* unfunctionalized RuAl(110), ordered monolayer of the alkyne C6H10 (R-C≡CH → RCC* + ½ H2, R = butyl), packing density 3.99 molecules/nm², 1 per supercell: rev-vdW-DF2 (remark: this kind of calculation missed its lab check; r2SCAN+rVV10's magnetism here may be an artefact; such changes were mostly too negative) work-function modification Δϕ due to the coating -0.76 eV
* an O vacancy with added N near the interface of amorphous HfO2 on amorphous In2O3, 2.0 Å into the amorphous HfO2 from interface 1: HISS (remark: one site in one model; a lower state of another sort isn't counted; a lower structure may be missing; not checked against measurements) Eb(N) at EF = EC of a-In2O3 (vs. free N atom, Eb > 0 means bound) 3.43 eV
* otherwise clean Si0.5Ge0.5(001)-(2×1) coherently strained to Si (−2.0% strain), reaction SiH2* → SiH* + H* (decomposition of an adsorbed fragment; the group's H moves to a surface Si atom that is two bonds from its site) bridging the two atoms of one dimer (Si and Si), cell cross-section 2.36 nm² parallel to the surface: HSE06-D3(BJ)//r²SCAN+rVV10 (remark: r2SCAN+rVV10 missed its lab check on barriers; one random arrangement of the alloy; the path was followed in a higher electronic state) energy barrier 1.16 eV
* m-HfO2, S-H pair (S_O–H_i), most stable configuration of each charge state: r²SCAN (remark: not checked against measurements) trap level Et − Ev (-1/+1) 3.25 eV, d(ET − EV)/dp, +1/-1 level 10 meV/GPa, pressure coefficient of EC − ε(+1/-1) -5 meV/GPa